First-principles data

DFT (PBEsol) gives a (110)-oriented surface of Ti2WRh (P4/mmm) (t_film = 8.7 Å) a work function φ of 4.5 eV.